Computed values

The (10-14) surface of CoSc2AsI2 (space group P3m1) (no spin) was studied in r2SCAN+rVV10 (remark: may be polar), where its surface energy σ equals 0.66 J/m2.